DFT results

compound, space group, case, functional, result
lithium indium bismuth sulfide LiIn2BiS2, I-4m2, -, PET-OMAD-S (machine-learned potential), volume per atom 27 Å^3/atom
indium aluminum arsenide InAl2As3, Pmn2_1, "(100) surface, d_slab = 12.3 Å", LDA, theoretical lowest direct band-gap energy E_dir 1.255 eV
Ti2Nb2CN3(110) slab, P4/mmm, d_slab = 8.6 Å, r²SCAN+D3(BJ), average DOS within approximately ±0.2 eV of the Fermi level 0.418 states/eV per atom
In2TeS4(100) slab, I4/m, d_slab = 7.3 Å, r2SCAN, ionization potential 6.2 eV